formula, system, functional, remark, "avg. ICOHP (Ru–Ru back bonds, intact), before modification, surface Ru binding 2 added S [eV]", "mean ICOHP of the intact Ru–Ru back bonds after modification, for surface Ru bonded to 2 added S [eV]"
"S-covered Ru(10-10) at a coverage of 13.1 S atoms/nm², starting from the clean surface", 0.92 nm² cell, r2SCAN+rVV10, "a rebuilt layer, which a real surface needn't reach; from a provisional projection; r2SCAN+rVV10's magnetism here may be an artefact", -1.57, -1.41